Simulation summary

Compound  Space group  lab value  Theory  Computed band gap [eV]
CsFMoO<sub>3</sub>  I-42m  -  HSE06  2.88
Ba<sub>2</sub>CrKO<sub>12</sub>Ru<sub>2</sub>SrTi  P2<sub>1</sub>/m  -  r2SCAN  0.82
ILi  Fm-3m  band gap 6.1 eV (rock salt, mostly low-temperature values)  HSE06  5.27
Cs12P4O3Se5S8  P1  -  HSE06  3.31
Co<sub>2</sub>F<sub>2</sub>MgO<sub>10</sub>Si<sub>4</sub>  P-1  -  r2SCAN+U+rVV10  3.52
InLiRb<sub>4</sub>Sn<sub>3</sub>  Cc  -  HSE06  1.04
CO<sub>5</sub>Zn<sub>3</sub>  P2/m  -  r2SCAN+rVV10  2.34
La2Cr2O5  P42/m  -  r2SCAN+U  2.32